Calculated properties

1. RuCo4Al5 [P4/mmm]: PET-OMat-S (machine-learned potential) c44 131.2 GPa, VRH Poisson's ratio 0.254, longitudinal sound speed in the polycrystalline material 6.987 km s⁻¹, isotropic aggregate V_S 4.015 km s⁻¹, θ_D^el 579.5 K
2. Nb2GaC [R3m]: PET-OMAD-S (machine-learned potential) c44 117.5 GPa, VRH Poisson's ratio 0.259, longitudinal sound speed in the polycrystalline material 6.205 km s⁻¹, isotropic aggregate V_S 3.536 km s⁻¹, θ_D^el 483.8 K
3. In5BAs4Sb2 [P3m1]: DFT-PBEsol c44 20.74 GPa, VRH Poisson's ratio 0.377, estimated Vickers hardness (empirical correlation) 2.131 GPa, longitudinal sound speed in the polycrystalline material 3.578 km s⁻¹, isotropic aggregate V_S 1.588 km s⁻¹, θ_D^el 175.9 K
4. AlAs [Pa-3]: DFT-PBEsol c44 44.05 GPa, VRH Poisson's ratio 0.253, estimated Vickers hardness (empirical correlation) 6.394 GPa, longitudinal sound speed in the polycrystalline material 5.634 km s⁻¹, isotropic aggregate V_S 3.238 km s⁻¹, θ_D^el 388.4 K; vs lab value: AlAs (F-43m): longitudinal speed of sound = 5.7 km/s (approximate, derived from GaAs/AlAs superlattice line frequencies with elastic model, along growth axis, Raman folded acoustic phonons); AlAs (sphalerite, F-43m): microindentation hardness = 500 kgf/mm², Debye temperature = 400 K; AlAs (zincblende, F-43m): Poisson's ratio = 0.3
5. Gd3Ag3Si2Ge [P-62m]: PET-OMat-S (machine-learned potential) c44 58.56 GPa, VRH Poisson's ratio 0.271, longitudinal sound speed in the polycrystalline material 4.050 km s⁻¹, isotropic aggregate V_S 2.269 km s⁻¹, θ_D^el 272.2 K
6. Hf2Zr2CN3 [P3m1]: MACE-MPA-0 (machine-learned potential) c44 111.8 GPa, VRH Poisson's ratio 0.262, longitudinal sound speed in the polycrystalline material 6.592 km s⁻¹, isotropic aggregate V_S 3.746 km s⁻¹, θ_D^el 537.9 K
7. Co5Pt4 [I4/mmm]: PET-OMat-S (machine-learned potential) c44 129.8 GPa, VRH Poisson's ratio 0.243, longitudinal sound speed in the polycrystalline material 4.264 km s⁻¹, isotropic aggregate V_S 2.484 km s⁻¹, θ_D^el 347.8 K
8. SmOBr [R-3m]: SevenNet-l3i5 (machine-learned potential) c44 1.54 GPa, VRH Poisson's ratio 0.306
9. GaAl5P5As [P3m1]: PET-OMAD-S (machine-learned potential) c44 37.43 GPa, VRH Poisson's ratio 0.274, estimated Vickers hardness (empirical correlation) 6.390 GPa, longitudinal sound speed in the polycrystalline material 6.856 km s⁻¹, isotropic aggregate V_S 3.827 km s⁻¹, θ_D^el 461.2 K
10. Ti7FeN2 [Fm-3m]: DFT-PBEsol (remark: not the ground state) c44 91.40 GPa, largest local spin magnetic moment μ_spin 2.241 μ_B, VRH Poisson's ratio 0.271, longitudinal sound speed in the polycrystalline material 7.647 km s⁻¹, isotropic aggregate V_S 4.285 km s⁻¹, θ_D^el 595.6 K
11. Li8Ga [I4/mmm]: PET-OMat-S (machine-learned potential) (remark: doubtful: it relaxed to a cell whose proportions differ from the given one's by over 8%) c44 10.86 GPa, VRH Poisson's ratio 0.326, longitudinal sound speed in the polycrystalline material 4.560 km s⁻¹, isotropic aggregate V_S 2.317 km s⁻¹, θ_D^el 294.9 K
12. CdInSbSe [R3m]: SevenNet-l3i5 (machine-learned potential) c44 11.87 GPa, VRH Poisson's ratio 0.357, longitudinal sound speed in the polycrystalline material 3.310 km s⁻¹, isotropic aggregate V_S 1.560 km s⁻¹, θ_D^el 162.0 K